First-principles data

Within r2SCAN, Ba3Pd2Pt7 (#166) is found to have a shear modulus of 49.3 GPa, a Young's modulus of 131 GPa, a Poisson ratio of 0.33, a density of 13.6 g/cm³, a hydrostatic bulk modulus of 128 GPa and a universal anisotropy index of 0.11.
Within r2SCAN, LaRh3Sb (Imma) is found to have an absorption of a small sphere in water (400 to 700 nm) of 16 μm²/μm³ and an absorption of a small sphere in water (700 to 1350 nm) of 4.6 μm²/μm³.
Within r2SCAN, SrRu2Ge2B (P4/mmm) is found to have a bulk modulus of 129 GPa.
Within r²SCAN+rVV10, RbCeHgTe3 (#63) is found to have a calculated least direct gap of 0.80 eV and a calculated band gap with spin-orbit coupling of 0.75 eV.